DFT (r2SCAN) run on WRu7 in P-6m2, no. 187 finished: width of hyperbolic range = 0.00 eV, mean interband ε2 from 800 to 2500 nm = 61
DFT (r2SCAN) run on SrCu9Si2 in I41/amd finished: width of hyperbolic range = 0.00 eV, mean interband ε2 from 800 to 2500 nm = 50
DFT (r2SCAN) run on Mg8Pd2Si in C2/m finished: width of hyperbolic range = 0.00 eV, mean interband ε2 from 800 to 2500 nm = 42
DFT (r2SCAN) run on La5Ni2Al3 in Cmcm finished: width of hyperbolic range = 0.00 eV, mean interband ε2 from 800 to 2500 nm = 43
DFT (r2SCAN) run on Sc5Mg2Ir2Au in P4/mbm, no. 127 finished: width of hyperbolic range = 0.00 eV, mean interband ε2 from 800 to 2500 nm = 39
DFT (r2SCAN) run on SrLaRh2Al4 in Amm2, no. 38 finished: width of hyperbolic range = 0.00 eV, mean interband ε2 from 800 to 2500 nm = 36
DFT (r2SCAN) run on GaSn in Pmmn finished: width of hyperbolic range = 0.00 eV, mean interband ε2 from 800 to 2500 nm = 60
DFT (r2SCAN) run on TaMo5 in C2/m, no. 12 finished: width of hyperbolic range = 0.00 eV, mean interband ε2 from 800 to 2500 nm = 30
DFT (r2SCAN) run on Ag2In3Sn4 in C2/m, no. 12 finished: width of hyperbolic range = 0.00 eV, mean interband ε2 from 800 to 2500 nm = 80
DFT (r2SCAN) run on La4Au9Al13 in P-6m2, no. 187 finished: width of hyperbolic range = 0.00 eV, mean interband ε2 from 800 to 2500 nm = 43
DFT (r2SCAN) run on Ca2Cu3InGa4 in P-4m2, no. 115 finished: width of hyperbolic range = 0.00 eV, mean interband ε2 from 800 to 2500 nm = 31
DFT (r2SCAN) run on Mg2Hf3Zn2 in Cmmm, no. 65 finished: width of hyperbolic range = 0.00 eV, mean interband ε2 from 800 to 2500 nm = 54